Calculated properties

a Si vacancy near the interface of nitrided SiO2 on 4H-SiC(11-20), 2.2 Å into the 4H-SiC from interface 1 by TASK (remark: one site in one model; a nearby site is lower; a lower state of another sort isn't counted; the same calculation in HSE06 missed its lab check) -> transition level above valence band of 4H-SiC (-2/-3) 2.59 eV